Simulation summary

According to rev-vdW-DF2, NH$_2$* on Ir(111) with C5H5 preadsorbed at 1.9 nm⁻² (in-plane cell area 1.61 nm²) (remark: this method missed its lab check on clean surfaces; the layer rearranges into a lower form than its reference; the clean surface's cell may differ in width) has a coverage-induced change in adsorption energy from the clean surface (positive if weaker) of 0.30 eV.